gallium nitride (GaN), nearest-neighbor Ca<sub>Ga</sub>–Fe<sub>Ga</sub> pair, charge 0, spin 2, about Cs symmetry, nucleus: Ga with 4 N at 1.94 to 1.97 Å, 3.16 Å from the atom with the most spin, mean of 2 alike; DD-PBE0 on HSE06 geometries; C<sub>Q</sub>(⁶⁹Ga) 7.88 MHz; atomic spin population (Voronoi partitioning) 0.009 electrons
β-gallium oxide, nearest-neighbor Ca<sub>Ga</sub>–Ge<sub>Ga</sub> pair, charge +1, spin 1/2, on the Ga site with 4 O at a mean 1.84 Å and the Ga site with 6 O at a mean 2.00 Å, about C1 symmetry, nucleus: Ga with 4 O at 1.81 to 1.91 Å, 1.91 Å from the atom with the most spin; DD-PBE0 on HSE06 geometries; C<sub>Q</sub>(⁶⁹Ga) 37.8 MHz; atomic spin population (Voronoi partitioning) -0.005 electrons